Computed values

Compound	Functional	Remark	S–T gap (E_singlet − E_triplet) [kJ/mol]
gaseous RhHCl3I	PW6B95-D3(BJ)//ωB97X-D3(BJ)	the singlet is spin-contaminated, so the true gap may be twice this; a species has a lower, rearranged form	4.0
gaseous RhCl2I	r2SCAN-D4//ωB97X-D3(BJ)	-	29.1
gaseous Ni(HCOO)Cl	PBE0-D3(BJ)//ωB97X-D3(BJ)	the singlet is spin-contaminated, so the true gap may be twice this	42.9
gaseous Mo(CH3O)(OH)Cl2	PW6B95-D3(BJ)//ωB97X-D3(BJ)	the singlet is spin-contaminated, so the true gap may be twice this	32.5